Formula & Symmetry & Case & Functional & Remark & Result \\
\hline
CrB-type NiB & - & (001) top surface, current in that plane and perpendicular to [100], single crystal with fully diffuse surfaces & r2SCAN + a Boltzmann size-effect model & not checked against measurements; its bulk resistivity comes from a calculation that missed its lab check & 295 K resistivity of a 5 nm-thick film 27.2 μΩ·cm; 295 K resistivity of a 10 nm-thick film 18.0 μΩ·cm; 295 K resistivity of a 20 nm-thick film 13.4 μΩ·cm \\
atomic Al adsorbed on Al/Sc-terminated Al3Sc(111) precovered with 13.8 Al per nm² & - & 1.16 nm² cell & r2SCAN+rVV10//rev-vdW-DF2 & the same calculation in rev-vdW-DF2 missed its lab check on clean surfaces & E$_{form}$ relative to bulk Al 0.43 eV; ΔΔE_ads vs. clean surface (positive = weaker binding) 0.39 eV \\
free pair of neutral chromium and hafnium atoms & - & lowest electronic state found, spin-unrestricted & scalar-relativistic LDA & unlike r2SCAN's & net number of unpaired electrons at 0.35 Å 0.00; net number of unpaired electrons at 2 Å 2 \\
Pt7Cu & Fm-3m & averaged over orientations, single crystal with fully diffuse surfaces & r2SCAN+SOC + a Boltzmann size-effect model & not checked against measurements; its bulk resistivity comes from a calculation that missed its lab check & 295 K resistivity of a 5 nm-thick film 19.7 μΩ·cm; 295 K resistivity of a 10 nm-thick film 16.5 μΩ·cm; 295 K resistivity of a 20 nm-thick film 14.9 μΩ·cm; 295 K resistivity of a 50 nm-thick film 14.0 μΩ·cm \\
vacant O site in amorphous In–Ga–Zn oxide (In:Ga:Zn = 1:1:2) & - & 162-atom sample no. 1 & DD-PBE0 & a learned potential made the glass; not checked against measurements; corrected for the glass's own relaxation & percolation barrier for migration, referenced to the deepest site, charge +2 1.39 eV \\
Al3Ti & I4/mmm & jump of one host Al atom into a neighboring Al vacancy, 2.87 Å jump with fractional vector 0, -0.5, -0.25, from the 2b Al site to the 4d Al site, D022 structure & PBEsol & not checked against measurements & migration energy E$_m$ 0.93 eV; migration energy of the reverse jump, E$_m$,rev 1.18 eV \\
the reaction RuO(chd)* → Ru(chd)* + O* on Ru(10-15) & - & chd: 1,3-cyclohexadiene & harmonic transition-state theory on optB88-vdW//rev-vdW-DF2 & the same calculation in rev-vdW-DF2 missed its lab check on barriers & log10 of the rate constant of the forward reaction in s⁻¹ at 200 °C 7.5; log10 of the rate constant of the forward reaction in s⁻¹ at 300 °C 8.6; log10 of the rate constant of the forward reaction in s⁻¹ at 400 °C 9.4; log10(k$_{rev}$/s⁻¹) at 300 °C, per site at unit coverages 3.8 \\
bare AlN(11-20) surface & - & reaction H2O(g) → OH* + H* (dissociative adsorption; OH goes to the Al atom and H to the N atom) at two bonded surface atoms (bare Al and bare N), 1.07 nm² cell & rev-vdW-DF2//r2SCAN+rVV10 & not checked against measurements & adsorption energy of the reactant before it reacts (negative values mean binding) -1.82 eV; best-site reaction energy, separated reactants to product (best of the sites found) -2.04 eV \\
antiferrodistortive SrTiO$_3$ & - & $\mathrm{Cu_{Ti}}$, charge -1, spin 1, about C1 symmetry, nucleus: Ti with 6 O at 1.87 to 2.04 Å, 3.85 Å from the atom with the most spin, mean of 3 alike & HSE06 & some of the distortion may be the host's own & integrated spin magnetization in the atom's Voronoi volume 0.013 electrons; spin-up minus spin-down s occupation in the atom's PAW sphere 0.003 electrons; N$_p$↑ − N$_p$↓ in the atom's PAW sphere 0.005 electrons; d-orbital spin population in the atom's PAW sphere 0.012 electrons \\
P42/nmc-phase HfO$_2$ whose cation sites are 6.25% Ca and whose O sites are 3.12% vacant, the vacancies compensating the dopant & - & clamped to the polar phase's (111) plane at -2% biaxial strain, in its own lowest orientation, one quasi-random Hf30Ca2O62 cell & r2SCAN+rVV10 & this method missed its lab check; the tetragonal cell is distorted, and is tetragonal only on average & average low-frequency dielectric constant at constant strain 22.1; static κ normal to the film at fixed strain, fourfold axis about 55° off the film normal 24.1; minimum principal value of the static relative permittivity tensor at fixed strain 20.0; intermediate principal value of the clamped static dielectric tensor 21.9; highest principal static k value at fixed strain 24.4 \\
amorphous InGaZnO$_4$ & - & In atom (with a share of the trapped electrons; neighbours O at 2.08, 2.13 and 2.15 Å; nearest metal Ga at 2.66 Å; 4.68 Å from the defect) at interstitial H (charge -1; as a hydroxyl; nearest metals Zn at 2.4 Å, Zn at 2.4 Å, Zn at 2.5 Å, In at 2.7 Å and Ga at 2.8 Å) & r²SCAN & such values missed their lab check, which had only other elements; a learned potential made the glass; metals trap two of the electrons, and in HSE06 such forms are almost never as stable as charge +1; includes a lasting rearrangement of the glass; the sign means little, as η is near 1 & quadrupole coupling constant C_Q of ¹¹⁵In 330 MHz; EFG asymmetry parameter η 0.97 \\
Rh(acac)3 adsorbed on α-Al$_2$O$_3$(0001), hydroxylated to 15.3 bridging OH per nm² & - & coverage 0.73 per nm², intact & RPBE-D3//r2SCAN+rVV10 & not checked against measurements & ΔE$_{ads}$ (negative means binding) -0.98 eV \\
the gas-phase reaction SnMe3(OH) → SnMe3 + OH & - & - & a collision-limit estimate on PBE0-D3(BJ) & not checked against measurements & log10(k∞,max/s⁻¹) at 200 °C -25.2; log10(k∞,max/s⁻¹) at 300 °C -17.8; log10(k∞,max/s⁻¹) at 400 °C -12.6 \\
aqueous conversion of [CdF(H2O)5]⁺ (octahedral, singlet) to [CdF(H2O)6]⁺ (pentagonal bipyramidal, singlet) & - & balanced by liquid water & r2SCAN-D4/SMD//B3LYP-D4 with no outer waters & not checked against measurements & ΔG⦵ at 25 °C 17.2 kJ mol⁻¹ \\
zinc-blende SiGe & F-43m & interstitial C, an ordered alloy, charge +1, spin 1/2, about C2v symmetry, nucleus: Ge with 1 C at 1.88 Å and 2 Si at 2.33 Å, 1.88 Å from the atom with the most spin & DD-PBE0 on HSE06 geometries & sensitive to the k-mesh; rough, as it's sensitive to the k-mesh; the isotropic part lacks core polarization & a$_{iso}$(⁷³Ge) 8.48 MHz; ⁷³Ge dipolar hyperfine constant T (A∥ = a$_{iso}$ + 2T) 0.21 MHz \\
bare TiN(100) versus amorphous Si3N4 with 4.3 NH2 and 4.3 NH per nm² & - & initial uptake of tricarbonyl(trimethylenemethane)ruthenium after the inhibitor CF3COOH (100 Pa; a full layer wherever it stays), precursor at 10 Pa & transition-state theory on optB88-vdW//r2SCAN+rVV10 (no better than guessing on published processes) & r2SCAN+rVV10 missed its lab check on sticking probabilities; first steps on ideal surfaces, not a film's selectivity; one patch of a glass that a learned potential made; the slab has a lower form; this approach missed its lab check on selectivity; uptake on Si3N4 is rough; uptake on TiN(100) may be too low & log10 of the uptake rate ratio, TiN(100) versus Si$_3$N$_4$, 150 °C -53.9; log10 of the uptake rate ratio, TiN(100) versus Si$_3$N$_4$, 250 °C -44.0; log10 of the uptake rate ratio, TiN(100) versus Si$_3$N$_4$, 350 °C -37.3 \\